DFT results

[HSE12] chalcopyrite cadmium germanium diphosphide in I-42d, substitutional vanadium impurity at the cadmium site, 25% V (remark: doubtful): calculated widest gap in the density of states around EF = 1.056 eV; vs measured: undoped CdGeP2 (chalcopyrite, I-42d): band gap = 1.72 eV
[PBEsol] KPtO6I in P312, substitutional sulfur impurity at the oxygen site (SO), 1 in 18: calculated widest gap in the density of states around EF = 1.410 eV, calculated energy of the lowest unoccupied state relative to the highest occupied state = 1.410 eV
[DD-r²SCANH] InGa2Al3P6 in P3m1, neutral indium vacancy (VIn), 48-atom cell (remark: doubtful: the moment doesn't fit the electron count, so bands are partly filled on this k-mesh): calculated widest gap in the density of states around EF = 1.186 eV, calculated energy of the lowest unoccupied state relative to the highest occupied state = 0.000 eV, total spin moment ms of the cell = 1.5 μ_B, maximum site-projected spin moment = 0.348 μ_B
[DD-PBE0] germanium disulphide (GeS2) in P4_2/nmc, substitutional silicon impurity at the germanium site (SiGe), 1 in 8: calculated widest gap in the density of states around EF = 2.545 eV, calculated energy of the lowest unoccupied state relative to the highest occupied state = 2.545 eV; vs measured: undoped GeS2 (amorphous): optical gap = 3.07 eV (298 K, Tauc gap)
[HSE06] Ag2InAsTe4 in I-4, substitutional phosphorus impurity at the arsenic site (PAs), 1 in 4: calculated widest gap in the density of states around EF = 0.908 eV, calculated energy of the lowest unoccupied state relative to the highest occupied state = 0.908 eV
[r²SCAN+D4] Al3PSb2 in Pm: calculated widest gap in the density of states around EF = 0.982 eV, calculated energy of the lowest unoccupied state relative to the highest occupied state = 0.982 eV
[M06-SX] ordered GaTe0.375Se0.5S0.125 in P1, substitutional arsenic impurity at the selenium site (AsSe) (site 3 of 4), 1 in 8: calculated widest gap in the density of states around EF = 0.834 eV, calculated energy of the lowest unoccupied state relative to the highest occupied state = 0.000 eV
[GW (G0W0 from r²SCAN)] Cs2MgFeC6N6 in Fm-3m, substitutional gallium impurity at the carbon site (GaC), 1 in 12: calculated widest gap in the density of states around EF = 2.874 eV, calculated energy of the lowest unoccupied state relative to the highest occupied state = 1.878 eV
[r²SCANh] Ba2LaFeO6 in Fm-3m (remark: not the ground state): calculated widest gap in the density of states around EF = 2.129 eV, calculated energy of the lowest unoccupied state relative to the highest occupied state = 2.129 eV, maximum site-projected spin moment = 2.711 μ_B
[WC] MgIn2Po4 in I-4: calculated widest gap in the density of states around EF = 0.306 eV, calculated energy of the lowest unoccupied state relative to the highest occupied state = 0.306 eV
[DD-RSH-CAM] Na3TeF in Pm-3m, substitutional sulfur impurity at the tellurium site (STe), 1 in 8: calculated widest gap in the density of states around EF = 3.941 eV, calculated energy of the lowest unoccupied state relative to the highest occupied state = 3.941 eV
[HSE06] BaMgSiS4 in P2_1/m, substitutional cesium impurity at the barium site (CsBa), 1 in 4: calculated widest gap in the density of states around EF = 3.302 eV, calculated energy of the lowest unoccupied state relative to the highest occupied state = 0.000 eV
[HSE06] ordered Mg0.125Zn0.875O in C2, neutral oxygen vacancy (VO) (site 4 of 4), 32-atom cell: calculated widest gap in the density of states around EF = 2.619 eV, calculated energy of the lowest unoccupied state relative to the highest occupied state = 2.619 eV
[HSE06] Ge9Si5 in Imm2, substitutional aluminum impurity at the germanium site (AlGe) (site 1 of 9), 1 in 18: calculated widest gap in the density of states around EF = 0.578 eV, calculated energy of the lowest unoccupied state relative to the highest occupied state = 0.000 eV
[HSE06] Ga4PAsSb2 in I-4, N substituting for P, 1 in 4: calculated widest gap in the density of states around EF = 0.764 eV, calculated energy of the lowest unoccupied state relative to the highest occupied state = 0.764 eV
[HISS] MgBiO3 in R3, substitutional calcium impurity at the magnesium site (CaMg) (site 1 of 2), 1 in 8: calculated widest gap in the density of states around EF = 2.584 eV, calculated energy of the lowest unoccupied state relative to the highest occupied state = 2.584 eV